DFT results

r2SCAN gives Zn2Ti2SnO7 [Cmcm] a mean Bader basin volume V_Bader of Zn of 10.4 Å³, a mean Bader basin volume V_Bader of Ti of 8.4 Å³, a mean Bader basin volume V_Bader of Sn of 20.3 Å³ and a mean Bader basin volume V_Bader of O of 15.0 Å³.
r2SCAN gives CrB-type LaGa a mean Bader basin volume V_Bader of La of 27.1 Å³ and a mean Bader basin volume V_Bader of Ga of 29.0 Å³.
r2SCAN gives SrMg6Ni6 [Immm] a mean Bader basin volume V_Bader of Sr of 18.1 Å³, a mean Bader basin volume V_Bader of Mg of 7.1 Å³ and a mean Bader basin volume V_Bader of Ni of 24.0 Å³.
r2SCAN predicts that Fe2CoPt4Cu [P4mm] has a mean Bader basin volume V_Bader of Fe of 9.9 Å³, a mean Bader basin volume V_Bader of Co of 9.9 Å³, a mean Bader basin volume V_Bader of Pt of 17.3 Å³ and a mean Bader basin volume V_Bader of Cu of 10.3 Å³.